Calculated properties

Crystal & Space group & System & Functional & Remark & Result \\
\hline
single Cu atom adsorbed on a pseudomorphic Ir bilayer on Rh(111) & - & - & transition-state theory on PBEsol & not checked against measurements; the added element's arrangement is assumed & single-path hopping rate in the most favourable direction at 25 °C 5.6e+09 s⁻¹; single-path hopping rate in the most favourable direction at 100 °C 1.8e+10 s⁻¹; single-path hopping rate in the most favourable direction at 250 °C 7.2e+10 s⁻¹ \\
amorphous WO3 with 4.1 OH per nm² (a model of tungsten's native oxide) & - & butanal adsorbed, 1.46 nm² cell & r2SCAN+rVV10 & one patch of a glass that a learned potential made & closest approach of the molecule's O to any surface H atom 1.73 Å; net QTAIM (Bader) charge of the adsorbed species 0.08 e \\
diffusion of the Rh vacancy along the coincidence interface of RhAl(110) with O-terminated α-quartz SiO2(0001) & - & matched at 10:6 surface cells, rotated by 0°, SiO2 strained by 0.9% and -1.1% & RPBE & the same calculation in r2SCAN missed its lab check; an idealized interface; metastable, as the host can rebuild around the defect & migration barrier E_m, [001] direction 2.54 eV; migration barrier E_m, [11̄0] direction 2.59 eV; minimum migration barrier over directions, relative to the bulk value -0.65 eV; migration barrier in the easiest direction minus the bulk's, plus the segregation energy -2.30 eV \\
2H-WSe2 (P63/mmc) with V on 2% of the W sites (3.2×10²⁰ cm⁻³) & - & bulk layered crystal, periodic array of neutral dopants, at the undoped r2SCAN+rVV10 lattice, no spin-orbit coupling & r2SCAN on r2SCAN+rVV10 geometries & not checked against measurements & number of free holes contributed by each dopant atom 1 \\
isolated B⁰–Ca⁰ atom pair & - & lowest electronic state found, positive when Ca carries the partial positive charge & scalar-relativistic r2SCAN & - & dipole moment at a separation of 1.4 Å 7.01 D; dipole moment at a separation of 1.5 Å 7.23 D; dipole moment at a separation of 1.6 Å 7.51 D; dipole moment at a separation of 1.8 Å 3.75 D; dipole moment at a separation of 2 Å 4.43 D; dipole moment at a separation of 2.2 Å 5.00 D \\
4H-SiC & P63mc & F on C's site, 4H polytype, charge 0, spin 1/2, on the quasi-cubic site of C, about Cs symmetry, nucleus: Si with 3 C at 1.83 to 1.85 Å, with the most spin & HSE06 & - & spin density integrated over the atom's Voronoi cell 0.368 electrons; s-projected spin magnetization within the atom's PAW sphere 0.015 electrons; integrated p spin density inside the atomic PAW sphere 0.160 electrons; atomic d spin population ρ_d (PAW sphere) 0.010 electrons \\
bare (100) surface of TiN & - & ordered monolayer of the amine C18H39N (R-NH2 → RNH2*, R = octadecyl) & r2SCAN+rVV10 on rev-vdW-DF2 geometries & not checked against measurements; a small difference, which magnifies errors & differential reaction energy per molecule from 3.20 to 3.74 molecules/nm² (negative = favorable) -2.2 eV; differential reaction energy per molecule from 3.74 to 4.48 molecules/nm² (negative = favorable) -2.1 eV \\
reaction H2* → 2 H* on Al-terminated RuAl(100) precovered with 14.9 F per nm² & - & supercell area of 1.07 nm² & rev-vdW-DF2 & this method missed its lab check on clean surfaces' barriers; the surface itself rearranges & forward barrier E_a,fwd, referenced to the adsorbed reactant 1.59 eV; activation barrier for the back reaction starting from separately adsorbed products 2.34 eV; transition-state level on the energy profile, with the gas-phase reactant as zero 1.54 eV; ΔE_a,app (covered − clean), with gas-phase reference states 0.73 eV \\
α-quartz O₂Si & - & Pt substituting for Si (PtSi), total magnetization (μB): 2 for q = 0, 1 for q = -1 & HSE06 & - & (0/-1) CTL above the VBM 3.35 eV; (0/-1) CTL below the CBM 4.47 eV \\
aluminum on the Sc sublattice at the Σ5 (310)[001] symmetric tilt grain boundary in L1₂-ordered Al₃Sc & - & GB solute coverage = 1.89 atoms nm⁻² & r2SCAN + Landauer transport & this method missed its lab check on pure metals' clean boundaries; may not be converged & solute-induced increase in specific grain boundary resistance -0.12 fΩ m²; RA 1.68 fΩ m²; average electron reflection coefficient 49.2 %; Landauer G/A 0.2937 ×10¹⁵ S/m² \\
surface reaction CCHCHCHC(C)CHC* + O* ⟶ CCHC(C)CHCCHC* + OH* on the Ru(101̄1) slab & - & - & harmonic transition-state theory on r2SCAN+rVV10//rev-vdW-DF2 & the same calculation in rev-vdW-DF2 missed its lab check on barriers & log10 of the forward rate coefficient in s⁻¹ per surface site at 200 °C, for unit coverages of the reactants -1.7; log10 of the forward rate coefficient in s⁻¹ per surface site at 300 °C, for unit coverages of the reactants 0.9; log10 of the forward rate coefficient in s⁻¹ per surface site at 400 °C, for unit coverages of the reactants 2.8; log10(k_rev/s⁻¹) at 300 °C, per site at unit coverages 1.6 \\
gas-phase dissociative attachment (e + NClBr₂ → Cl + NBr₂⁻, anion made up of weakly associated fragments) & - & - & CCSD(T)//ωB97X-D3(BJ) & not checked against measurements & thermochemical threshold at 0 K -0.72 eV \\
gaseous pentaethoxoniobium (Nb(OEt)5) & - & C atom (bonded to 2 H, O and C; one of 5 alike), isolated-molecule calculation & r2SCAN on r2SCAN+rVV10 geometries & - & Bader atomic charge q(C) in the electronic ground state 0.55 e; q_Bader(C) with the core hole (hole charge included) -0.55 e; range of initial-state C 1s core-level shifts among like atoms (max − min) 0.09 eV \\
N substituting for Se beside an empty Se site in the other Se sublayer of an unsupported 2H-WSe₂ monolayer & - & - & dielectric-dependent range-separated hybrid r2SCAN & such values missed their lab check & (+1/0) CTL above the VBM 0.90 eV; (+1/0) CTL below the CBM 1.68 eV; CTL (+1/0) w.r.t. vacuum -4.87 eV; (0/-1) CTL above the VBM 1.82 eV; (0/-1) CTL below the CBM 0.75 eV; CTL (0/-1) w.r.t. vacuum -3.94 eV \\
InGaZnO4 (R3m) with Zr on 25% of the In sites (3.1×10²¹ cm⁻³) & - & crystal with Ga and Zn in separate layers, periodic array of neutral dopants, at the undoped r2SCAN lattice, no spin-orbit coupling & HSE06 on r2SCAN geometries & this method missed its lab check; the Fermi level is uncertain & Fermi level position with respect to the valence band edge (E_F − E_v) 4.841 eV; increase in the optical gap ΔE_g,opt 1.852 eV \\
the aqueous conversion of [Ti(C6H5O7)(OH)3]²⁻ (octahedral, singlet, ligand bound by 1 alcohol O and 2 carboxyl O, protonated at carboxyl O) to [Ti(C6H5O7)(OH)3]²⁻ (octahedral, singlet, ligand bound by 1 alcohol OH and 2 carboxyl O, protonated at coordinated alcohol O) & - & ligand, in any protonation state: citrate & ωB97M-V/SMD//B3LYP-D4 with 12 explicit outer waters and a learned potential's vibrations & not checked against measurements; unsure by about 10 kJ/mol & standard-state Gibbs free energy change (25 °C) 5.0 kJ/mol \\